DFT results

When Zr2Mo3Tc4Pb [P4/mmm] is calculated with DFT (PBEsol), the G-modulus is 68 GPa and the Young's modulus E is 182 GPa.
When the (001) surface of Rb2Se2O7 [C2/c] is calculated with DFT (r2SCAN), the surface energy per unit area is 0.2 J/m².